Calculated properties

Compound & Symmetry & Theory & Volumetric mass density [g/cc] & Decomposition energy ΔE$_{d}$ (compound minus competing phases) [meV atom⁻¹] & Atomisation energy per atom [eV per atom] & Total DOS at the Fermi energy [per eV per atom] \\
\hline
LaCo$_{2}$ & P6/mmm, #191 & PBE & 7.38 & 20 & 4.82 & 1.23 \\